r²SCAN+rVV10+SOC gives the tetragonal Sc5Pt4Sn(110) surface (P4/mmm) (9.2 Å thin film) a workfunction of 3.80 eV. hybrid DFT (HSE06) predicts that the monoclinic Cd2Zn3S5(100) surface (C2) (8.8 Å thin film) has a surface energy σ of 0.86 J/m2. PET-OMAD-S (machine-learned potential) gives the (010) surface of Hf2RuSi2 (C2/m) (6.0 Å film) a surface energy σ of 2.45 J/m2. SevenNet-0 (machine-learned potential) predicts that the AuCu3-type YbIn3(111) surface (7.9 Å thin film) has a surface energy σ of 0.48 J/m2. DFT-LDA predicts that neutral Vac_Mg in monoclinic MgV2O6 (C2/m) (54-atom supercell) has a total magnetic moment per cell of 1.99 μB and a maximum spin magnetic moment on a single atom of 0.326 μB. HSE12s gives the (001) surface of YVO3 (Pnma) (5.2 Å film) a maximum spin magnetic moment on a single atom of 1.565 μB. hybrid DFT (HSE06) gives tetragonal Ba12AlZn2 (I4/m) a heat of formation of -0.07 eV per atom. mBEEF gives triclinic Fe4As4TeSe3 (P1) (remark: doubtful: it includes the strain energy of another functional's geometry) a mixing energy relative to FeAsTe and FeAsSe in the P21/c structure of 16.32 meV/atom. r²SCAN0 gives neutral V_Tl in orthorhombic Fr2TlTaO4 (Imm2) (32-atom supercell) (remark: doubtful) a calculated largest spacing between adjacent energy levels near the Fermi level of 2.544 eV. DFT (PBEsol) predicts that neutral V_Ag (next to 4 Ag and 8 Au) in monoclinic Au7Ag5 (C2/m) (36-atom supercell) has an electronic density of states near the Fermi level (within about 0.4 eV) of 0.274 states/eV per atom. hybrid DFT (HSE06) predicts that trigonal Ga6PSb5 (P3m1) has a calculated E_LUMO − E_HOMO of 0.076 eV. EV93 gives S_O (next to 1 Ga and 3 Sn) in monoclinic CuSn2GaO4 (C2/m) (substitution level 1/16) a calculated largest spacing between adjacent energy levels near the Fermi level of 1.246 eV and a calculated E_LUMO − E_HOMO of 1.246 eV. HSEsol gives the chalcopyrite InGaAs2(110) surface (12.5 Å thin film) an ionization potential of 5.31 eV. HISS predicts that the tetragonal Y2PtIn(110) surface (P4/mmm) (10.0 Å thin film) has a workfunction of 3.39 eV. hybrid DFT (HSE06) gives the tetragonal MgRh2Zn2(100) surface (P4/mbm) (3.4 Å thin film) (remark: doubtful: it includes the strain energy of another functional's geometry) a surface energy σ of 1.28 J/m2. DFT (r2SCAN) gives the tetragonal NbNi8(100) surface (I4/mmm) (11.2 Å thin film) an electronic density of states near the Fermi level (within about 0.2 eV) of 0.879 states/eV per atom, a degree of spin polarisation around EF of -68.41 % and a maximum spin magnetic moment on a single atom of 0.961 μB. r²SCAN+D3(BJ)-ATM predicts that the tetragonal Ca3Ga2O6(101) surface (I4/mmm) (7.4 Å thin film) has an electron affinity of 3.09 eV. DFT (r2SCAN) gives Sc8Te3Se (Amm2) a heat of formation of -0.92 eV per atom. HSE06+D3 gives a two-dimensional (2D) nanosheet of monoclinic InBr3 (C2/m) (2 monolayers) a mean nearest-neighbour distance of 2.689 Å, a thickness excluding van der Waals radii of 9.708 Å and an average layer spacing d_avg of 6.606 Å. hybrid DFT (HSE06) predicts that the tetragonal ScHfAg4(101) surface (P4/mmm) (13.0 Å thin film) has a calculated Eg of 0.00 eV. MS0 gives Na_Ba (site 2 of 3) in γ-Ba4Ta2O9 (P6_3/m) (substitution level 1/8) (remark: doubtful) a total magnetic moment per cell of 1 μB and a maximum spin magnetic moment on a single atom of 0.113 μB. DFT-LDA predicts that a neutral Au-on-Mg antisite in Mg4AuCu (I422) (48-atom cell, from the pure elements) (remark: doubtful: it includes the strain energy of another functional's geometry) has a formation enthalpy of -0.14 eV. DFT (r2SCAN) predicts that Zn substituting for Sn in cubic BaSnO3 (Pm-3m) (1 in 8) has a total magnetic moment per cell of 2 μB and a maximum spin magnetic moment on a single atom of 0.169 μB. hybrid DFT (HSE06) gives the hexagonal EuHg3(0001) surface (P6_3/mmc) (10.1 Å thin film) (remark: not the ground state) a magnetic moment of 1.81 μB per atom. AM05 predicts that the orthorhombic ZnVO3(001) surface (Pnma) (5.0 Å thin film) has an electronic density of states near the Fermi level (within about 0.2 eV) of 0.269 states/eV per atom, a degree of spin polarisation around EF of 99.83 % and a maximum spin magnetic moment on a single atom of 0.973 μB. DFT (r2SCAN) gives the monoclinic Nb4Pt(100) surface (C2/m) (6.6 Å thin film) a workfunction of 3.53 eV. r²SCAN+rVV10 predicts that neutral V_Mo (site 1 of 3) in triclinic TiMo3Se5Te3 (P1) (24-atom supercell) has a mean outward relaxation of the nearest neighbours around the defect of -0.024 Å and a maximum displacement of a host atom from its unrelaxed position of 0.288 Å. MACE-MPA-0 (machine-learned potential) predicts that the orthorhombic PtAl3(010) surface (Pnma) (11.5 Å thin film) has a surface energy σ of 1.33 J/m2. DFT (r2SCAN) gives the tetragonal V8Au(100) surface (I4/mmm) (8.9 Å thin film) (remark: doubtful) an electronic density of states near the Fermi level (within about 0.2 eV) of 0.817 states/eV per atom, a degree of spin polarisation around EF of 26.59 % and a maximum spin magnetic moment on a single atom of 2.158 μB. DFT (r2SCAN) predicts that orthorhombic SnSi4 (Imma) has a lattice constant a of 3.997 Å, a unit-cell parameter b of 4.000 Å and a lattice parameter c of 28.46 Å. r²SCAN+D3(BJ)-ATM gives Cl_O (next to 1 Nb) in orthorhombic ZrNbO4F (P222_1) (substitution level 1/16) (remark: doubtful) a total magnetic moment per cell of 0.333 μB and a maximum spin magnetic moment on a single atom of 0.078 μB. DFT (PBEsol) predicts that neutral V_Ag in monoclinic NiAgCu6 (Pm) (32-atom supercell) has an electronic density of states near the Fermi level (within about 0.4 eV) of 0.472 states/eV per atom.